formula; space group; functional; result
tetragonal AuCu₂SiS₄; I4̄2m; MACE-MPA-0 (machine-learned potential); "shear modulus (Hill average) 20.72 GPa; Young's modulus (Hill average) 56.88 GPa; elastic constant C11 92.62 GPa; elastic constant C12 69.18 GPa; elastic constant C13 65.58 GPa; elastic constant C33 86.75 GPa"
hexagonal RuNi₂Cu; P6̄m2; SevenNet-l3i5 (machine-learned potential); "shear modulus (Hill average) 61.17 GPa; Young's modulus (Hill average) 168.4 GPa; elastic constant C11 314.4 GPa; elastic constant C12 198.1 GPa; elastic constant C13 153.9 GPa; elastic constant C33 407.1 GPa"
tetragonal Y₂VAsO₈; I4̄m2; r2SCAN; "shear modulus (Hill average) 56.38 GPa; Young's modulus (Hill average) 149.2 GPa; elastic constant C11 252.5 GPa; elastic constant C12 46.08 GPa; elastic constant C13 92.07 GPa; elastic constant C33 325.4 GPa"
Cs2MgBr4; I4/mmm; MACE-MPA-0+D3(BJ) (machine-learned potential); "shear modulus (Hill average) 8.23 GPa; Young's modulus (Hill average) 21.43 GPa; elastic constant C11 33.84 GPa; elastic constant C12 9.35 GPa; elastic constant C13 10.34 GPa; elastic constant C33 34.96 GPa"
orthorhombic RuSbP; Pmn2₁; PBEsol; "shear modulus (Hill average) 105.6 GPa; Young's modulus (Hill average) 260.0 GPa; Poisson's ratio (Hill average) 0.231; longitudinal speed of sound in a polycrystal 6.138 km/s; transverse speed of sound in a polycrystal 3.631 km/s; elastic Debye temperature 460.9 K"
monoclinic VSn₂PtS₇Te; Cm; SevenNet-0 (machine-learned potential); "shear modulus (Hill average) 13.60 GPa; Young's modulus (Hill average) 35.46 GPa; highest zone-centre vibration of the computed cell 320.3 cm⁻¹; energy of mixing from Sn3PtS7Te and V3PtS7Te in the R3m structure -2.726 meV/atom; Poisson's ratio (Hill average) 0.304; longitudinal speed of sound in a polycrystal 3.126 km/s"
tetragonal Fe₂Pt₂Ni₃; I4/mmm; PET-OMat-S (machine-learned potential); "shear modulus (Hill average) 59.79 GPa; Young's modulus (Hill average) 161.3 GPa; elastic constant C11 307.4 GPa; elastic constant C12 90.09 GPa; elastic constant C13 148.5 GPa; elastic constant C33 216.3 GPa"
orthorhombic Co₂NiPt₂; Amm2; PET-OMat-S (machine-learned potential); "shear modulus (Hill average) 90.39 GPa; Young's modulus (Hill average) 232.3 GPa; highest zone-centre vibration of the computed cell 242.1 cm⁻¹; energy of mixing from Co2Pt3 and Co2Ni3 in the I4/mmm structure -5.550 meV/atom; Poisson's ratio (Hill average) 0.285; longitudinal speed of sound in a polycrystal 4.550 km/s"
tetragonal La₃Cu₂Zn; P4/mmm; PET-OMAD-S (machine-learned potential); "shear modulus (Hill average) 12.55 GPa; Young's modulus (Hill average) 35.13 GPa; elastic constant C11 65.65 GPa; elastic constant C12 54.20 GPa; elastic constant C13 54.64 GPa; elastic constant C33 66.42 GPa"
triclinic Hg₂ZnCd₃S₂Se₄; P1; PET-OMat-S+D3(BJ) (machine-learned potential); "shear modulus (Hill average) 16.21 GPa; Young's modulus (Hill average) 44.17 GPa; highest zone-centre vibration of the computed cell 284.5 cm⁻¹; energy of mixing from HgZn2SSe2 and HgCd2SSe2 in the Cm structure 2.261 meV/atom; Poisson's ratio (Hill average) 0.362; longitudinal speed of sound in a polycrystal 3.495 km/s"
Mg2HgZnSe4; I-4; PET-OMat-S (machine-learned potential); "shear modulus (Hill average) 18.06 GPa; Young's modulus (Hill average) 48.00 GPa; highest zone-centre vibration of the computed cell 285.7 cm⁻¹; energy of mixing from Hg3ZnSe4 and Mg3ZnSe4 in the I-42m structure 4.997 meV/atom; Poisson's ratio (Hill average) 0.329; longitudinal speed of sound in a polycrystal 3.820 km/s"
monoclinic Sr₅N₂Se₂; C2/m; PET-MAD-S 1.6 (machine-learned potential); "shear modulus (Hill average) 24.90 GPa; Young's modulus (Hill average) 63.43 GPa; highest zone-centre vibration of the computed cell 363.9 cm⁻¹; Poisson's ratio (Hill average) 0.273; longitudinal speed of sound in a polycrystal 4.284 km/s; transverse speed of sound in a polycrystal 2.393 km/s"